compound	method	remark	result
substitutional sulfur on the molybdenum sublattice of an unsupported 2H-MoS$_{2}$ monolayer at 2% tensile biaxial strain	r2SCAN+rVV10	-	stable charge state at midgap Fermi level 0.00 e
a vacancy on an inner site of S in free-standing monolayer TiS3	HSE06	-	stable charge state at midgap Fermi level 1 e; most positive stable charge state 1 e; lower end of the range of stable charges 0.00 e
freestanding 1T-PtSe$_{2}$ monolayer with one Cl adatom	dielectric-dependent range-separated hybrid r2SCAN	-	stable charge state at midgap Fermi level 0.00 e; most positive stable charge state 1 e; lower end of the range of stable charges -1 e
Ga on B's site in free-standing monolayer h-BN	HSE06	-	stable charge state at midgap Fermi level 0.00 e; most positive stable charge state 0.00 e; lower end of the range of stable charges -1 e
an adatom of P on free-standing monolayer 2H-MoSe2	dielectric-dependent range-separated hybrid r2SCAN	-	stable charge state at midgap Fermi level 0.00 e; most positive stable charge state 1 e; lower end of the range of stable charges -1 e
Cr on W's site in free-standing monolayer 2H-WSe2	rev-vdW-DF2	-	stable charge state at midgap Fermi level 0.00 e
Al_In in free-standing monolayer InSe	dielectric-dependent range-separated hybrid r2SCAN	a charge is only barely stable	stable charge state at midgap Fermi level 0.00 e; most positive stable charge state 1 e; lower end of the range of stable charges 0.00 e
Te on S's site in free-standing monolayer 1T-ZrS2	HSE06	-	stable charge state at midgap Fermi level 0.00 e; most positive stable charge state 2 e; lower end of the range of stable charges 0.00 e
Co interstitial within a freestanding 2H-MoTe$_{2}$ monolayer	r2SCAN+rVV10	-	stable charge state at midgap Fermi level 0.00 e
vacancy of Se in free-standing monolayer WSSe (Janus 2H)	r2SCAN+rVV10	-	stable charge state at midgap Fermi level 0.00 e
Ga substituting for W in free-standing monolayer 2H-WS$_{2}$	dielectric-dependent range-separated hybrid r2SCAN	-	stable charge state at midgap Fermi level 0.00 e; most positive stable charge state 1 e; lower end of the range of stable charges -2 e
an adatom of Bi on free-standing monolayer 1T-SnSe2	r2SCAN+rVV10	a further charge may be stable	stable charge state at midgap Fermi level 1 e
O_Se point defect in unsupported puckered 2D GeSe	rev-vdW-DF2	-	stable charge state at midgap Fermi level 0.00 e
Ge_Ga in free-standing monolayer GaSe	HSE06	-	stable charge state at midgap Fermi level 1 e; most positive stable charge state 1 e; lower end of the range of stable charges -1 e
Mo on an outer site of N in free-standing monolayer MoSi2N4	r2SCAN+rVV10	-	stable charge state at midgap Fermi level 0.00 e
Te on S's site in free-standing monolayer 1T-PtS2	rev-vdW-DF2	-	stable charge state at midgap Fermi level 0.00 e
vacancy of Pd in free-standing monolayer PdSe2 (pentagonal)	r2SCAN+rVV10	-	stable charge state at midgap Fermi level 0.00 e
Cl_Bi in free-standing monolayer BiOCl	rev-vdW-DF2	-	stable charge state at midgap Fermi level -1 e
S-substitutional Si in freestanding ML 1T-HfS$_{2}$	HSE06	a further charge may be stable; a charge is only barely stable	stable charge state at midgap Fermi level 2 e; most positive stable charge state 2 e; lower end of the range of stable charges -2 e
Sn_Si in free-standing monolayer WSi$_{2}$N$_{4}$	r2SCAN+rVV10	-	stable charge state at midgap Fermi level -1 e
S adsorbed on free-standing single-layer GaS	r2SCAN+rVV10	-	stable charge state at midgap Fermi level 0.00 e
a vacancy of S in free-standing monolayer PdS2 (pentagonal)	HSE06	-	stable charge state at midgap Fermi level 0.00 e; most positive stable charge state 0.00 e; lower end of the range of stable charges -1 e
C_O in free-standing monolayer SnO	HSE06	a further charge may be stable	stable charge state at midgap Fermi level -1 e; most positive stable charge state 2 e; lower end of the range of stable charges -2 e